Formula	Space group	System	Theory	Remark	Result	measured
MgO<sub>12</sub>Si<sub>4</sub>Zn<sub>3</sub>	#5	-	PBEsol	-	formation energy per atom -2.42 eV per atom	-
PbSe<sub>2</sub>Sr	#166	-	optB88-vdW	-	directionally averaged hole effective mass (harmonic mean) 0.336 m_0	-
MoAgZn2	P4/mmm	-	mBEEF	-	formation energy per atom 0.05 eV per atom	-
CdO<sub>2</sub>S<sub>2</sub>Zn<sub>3</sub>	#5	+3% biaxial strain in the (001) plane	r2SCAN	without LO-TO splitting	highest Γ-point phonon frequency 448 cm-1	-
δ-NW	-	+1% biaxial strain in the (10-10) plane	SevenNet-0 (machine-learned potential)	-	strain energy 3.757 meV atom⁻¹; mean in-plane stress σ<sub>∥</sub> (positive = tensile) 5.734 GPa	-
Au<sub>2</sub>BaO<sub>4</sub>	#88	-	HSE06	-	calculated minimum direct energy gap 3.191 eV	-
Al<sub>3</sub>CrGa	#166	-	r2SCAN	-	highest phonon frequency at q = 0 for the cell used in the calculation 425.5 cm-1	-
CoMn	#51	+1% biaxial strain in the (001) plane	MEAM (force field)	-	min. optical phonon freq. at Γ (imag. as negative) 121.4 cm-1	-
Cu<sub>2</sub>In	#139	-	r2SCAN	-	mass per unit volume 9.086 g/cc; average nearest-neighbor distance 2.604 Å; unit cell dimension a 3.189 Å; c lattice constant 8.694 Å; shortest distance between copper and a neighbouring atom 2.532 Å	-
Ag<sub>3</sub>In<sub>2</sub>PdZr<sub>2</sub>	#115	-	HSE06	doubtful: it includes the strain energy of another functional's geometry	formation energy per atom -0.36 eV per atom	-
In<sub>4</sub>NP<sub>2</sub>Sb	#115	-	r2SCAN	-	formation energy per atom -0.11 eV per atom	-
K2CaMgF6	Fm-3m	-	PET-MAD-S 1.6 (machine-learned potential)	without LO-TO splitting	highest Γ-point phonon frequency 511 cm-1	-
MgPb<sub>2</sub>Se<sub>4</sub>Sn	#12	at 3 GPa	HSE06	-	maximum first-shell bond length around lead 3.129 Å; volume strain ε<sub>V</sub> -5.000 %	-
AlF<sub>6</sub>Sc	#225	-	r²SCAN+D3(BJ)	-	average volume per atom 13.8 Å³/atom	-
Ga2Al3N5	I4/mmm	at 2 GPa	PBEsol	without LO-TO splitting	highest Γ-point phonon frequency 770 cm-1	-
InN<sub>4</sub>Sc<sub>2</sub>Y	#47	-	PET-OMat-S (machine-learned potential)	-	K<sub>0</sub> 170 GPa	-
Nb<sub>2</sub>Ru<sub>2</sub>TaV<sub>3</sub>	#69	-	PBEsol	-	formation energy per atom -0.20 eV per atom	-
Ti<sub>2</sub>W<sub>5</sub>	#166	-	PET-OMAD-S (machine-learned potential)	-	average volume per atom 15.6 Å³/atom	-
SrSnO3	Imma	+2.25% shear strain between [010] and [100]	PBEsol	-	min. optical phonon freq. at Γ (imag. as negative) 75.70 cm-1; average high-frequency dielectric constant 4.474; n<sub>avg</sub> (long-wavelength limit, mean over directions) 2.115	-
PtS	P42/mmc	-3% biaxial strain in the (100) plane	r2SCAN	-	c lattice constant 5.927 Å; mass per unit volume 10.45 g/cc; average nearest-neighbor distance 2.283 Å; shortest Pt–X distance (X in the first shell) 2.275 Å; maximum first-shell bond length around platinum 2.306 Å; (100) out-of-plane strain 2.724 %	unstrained PtS (cooperite, P42/mmc): a = 3.47, c = 6.11 Å (298 K, X-ray diffraction); unstrained PtS (tetragonal, P42/mmc): density = 10.25 g/cm³ (298 K)
AsN<sub>2</sub>SbV<sub>4</sub>	#187	-	r2SCAN	-	formation energy per atom -0.72 eV per atom	-
Hg<sub>2</sub>Mg<sub>2</sub>Se<sub>3</sub>Te	#160	on the lattice of Cd2Hg2Se3Te	N12-SX	-	calculated minimum direct energy gap 0.753 eV	-
AlInLi<sub>2</sub>S<sub>2</sub>Se<sub>2</sub>	#1	-	HSE06	-	calculated minimum direct energy gap 3.519 eV	-
Pb<sub>2</sub>SSe<sub>2</sub>Sn	#164	+2% biaxial strain in the (10-10) plane	HISS	-	calculated band-gap energy 0.29 eV	-